Formula	Symmetry	Method	Computed band gap [eV]
trigonal Ca2Au3 intermetallic	P-3m1	PBEsol	0.00
trigonal ordered Zn0.5Hg0.5Te	P3m1	r2SCAN	0.29
monoclinic Ta10PdPt intermetallic	C2/m	OFR2	0.00
tetragonal Hf3Fe2Ni intermetallic	P4/mmm	OFR2	0.00